crystal & space group & theory & formation energy [eV per atom] \\
\hline
V2Ga & I4/mmm & DFT-PBEsol & -0.23 \\
Cd$_{6}$O$_{8}$Zr & Fm$\bar{3}$m & vdW-DF2 & -1.69 \\